Formula; Symmetry; Theory; E_f [eV per atom]
Mn₃O₈Te₂; C2; r²SCAN+rVV10; -1.63